Calculations on the reaction Al(N(CH3)2)3* → Al(N(CH3)2)2* + N(CH3)2* on Al-terminated RuAl(100) precovered with 1.9 tmm per nm² (1.61 nm² cell, tmm: trimethylenemethane) with harmonic transition-state theory on optB88-vdW//rev-vdW-DF2 (remark: the same calculation in rev-vdW-DF2 missed its lab check on clean surfaces' barriers; may be too fast, as any rise to the separated fragments isn't counted) yield a log10 of the forward rate constant in s⁻¹ at 200 °C of 5.8, a log10 of the forward rate constant in s⁻¹ at 300 °C of 7.0, a log10 of the forward rate constant in s⁻¹ at 400 °C of 7.9 and a log10(reaction probability per collision from the gas) at 300 °C, site blocking by the layer ignored of 0.0.
Calculations on the surface reaction AlH(CH3)_ads → AlH_ads + CH3_ads on Ni2Al3(10-11), Al termination with harmonic transition-state theory on optB88-vdW//rev-vdW-DF2 (remark: the same calculation in rev-vdW-DF2 missed its lab check on barriers) yield a log10 of the forward rate constant in s⁻¹ at 200 °C of 6.3, a log10 of the forward rate constant in s⁻¹ at 300 °C of 7.3, a log10 of the forward rate constant in s⁻¹ at 400 °C of 8.0 and a log10 of the reverse reaction rate per site in s⁻¹ at unit coverages and 300 °C of 6.0.
With harmonic transition-state theory on r²SCAN+rVV10//rev-vdW-DF2, we obtain for the conversion of adsorbed Cu(acac)2 into adsorbed Cu(acac) plus adsorbed acac on Al-terminated θ-CuAl2(001) covered beforehand with 2.7 CH3CH(CH2)CH3 per nm² (1.83 nm² cell, acac: acetylacetonate) (remark: the same calculation in rev-vdW-DF2 missed its lab check on clean surfaces' barriers; the surface itself rearranges; the layer rearranges into a higher form than its reference, and a lower one may exist; it may split as it lands; the search may have missed a lower arrangement of the layer; may be too fast, as any rise to the separated fragments isn't counted) a log10 of the forward rate constant in s⁻¹ at 200 °C of 7.7, a log10 of the forward rate constant in s⁻¹ at 300 °C of 8.6 and a log10 of the forward rate constant in s⁻¹ at 400 °C of 9.2.
With harmonic transition-state theory on r²SCAN+rVV10//rev-vdW-DF2, we obtain for the SiCl3–Cl bond-breaking step SiCl4* → SiCl3* + Cl* on Si-terminated CoSi2(111) with 0.7 iPr-dad nm⁻² preadsorbed (1.49 nm² cell, iPr-dad: 1,4-diisopropyl-1,4-diazabutadiene) (remark: the same calculation in rev-vdW-DF2 missed its lab check on clean surfaces' barriers; may be too fast, as any rise to the separated fragments isn't counted) a log10 of the forward rate constant in s⁻¹ at 200 °C of 0.5, a log10 of the forward rate constant in s⁻¹ at 300 °C of 2.6, a log10 of the forward rate constant in s⁻¹ at 400 °C of 4.0 and a log10(reaction probability per collision from the gas) at 300 °C, site blocking by the layer ignored of -8.8.
Calculations on the reaction Ni(Me-amd)2* + H* → Ni(Me-amd)* + HMe-amd* on Al-terminated NiAl(100) (HMe-amd: N,N'-dimethylacetamidine, Me-amd: N,N'-dimethylacetamidinate) with harmonic transition-state theory on rev-vdW-DF2 (remark: this method missed its lab check on barriers; a lower path, on which other bonds change too, may exist; the barrier may be far too high, as the path may not begin at the reactant's lowest pose) yield a log10 k_fwd (s⁻¹ per site, unit coverages) at 200 °C of -3.8, a log10 k_fwd (s⁻¹ per site, unit coverages) at 300 °C of -0.9, a log10 k_fwd (s⁻¹ per site, unit coverages) at 400 °C of 1.2 and a log10 of the reverse reaction rate per site in s⁻¹ at unit coverages and 300 °C of -4.5.
Calculations on the cleavage of one H atom from adsorbed SiH2Cl to form SiHCl* and H* on the Sc/Si termination of ScSi(010) (axes chosen so that c < a < b) with harmonic transition-state theory on r²SCAN+rVV10//rev-vdW-DF2 (remark: the same calculation in rev-vdW-DF2 missed its lab check on barriers; the barrier may be far too high, as the top wasn't joined to the reactant; no saddle, as the path falls straight to the products) yield a log10 of the forward rate constant in s⁻¹ at 200 °C of 8.0, a log10 of the forward rate constant in s⁻¹ at 300 °C of 8.8 and a log10 of the forward rate constant in s⁻¹ at 400 °C of 9.3.
Calculations on the decomposition of surface-bound RuO(CH2CHCHCH2) to surface-bound Ru(CH2CHCHCH2) and O on Ru(10-15) already carrying 8.9 O adatoms per nm² (supercell area of 1.35 nm²) with harmonic transition-state theory on r²SCAN+rVV10//rev-vdW-DF2 (remark: the same calculation in rev-vdW-DF2 missed its lab check on clean surfaces' barriers; the layer rearranges into a higher form than its reference, and a lower one may exist; the search may have missed a lower arrangement of the layer) yield a log10 of the forward rate constant in s⁻¹ at 200 °C of -1.7, a log10 of the forward rate constant in s⁻¹ at 300 °C of 0.9, a log10 of the forward rate constant in s⁻¹ at 400 °C of 2.7 and a log10 of the reverse reaction rate per site in s⁻¹ at unit coverages and 300 °C of 0.2.
With harmonic transition-state theory on rev-vdW-DF2, we obtain for MoOCl4(a) → MoOCl3(a) + Cl(a) on the Mo(110) surface with a preadsorbed aluminum density of 14.3 atoms/nm² (supercell area of 1.12 nm²) (remark: this method missed its lab check on clean surfaces' barriers; it may split as it lands; may be too fast, as any rise to the separated fragments isn't counted) a log10 of the forward rate constant in s⁻¹ at 200 °C of 10.5, a log10 of the forward rate constant in s⁻¹ at 300 °C of 10.8 and a log10 of the forward rate constant in s⁻¹ at 400 °C of 11.0.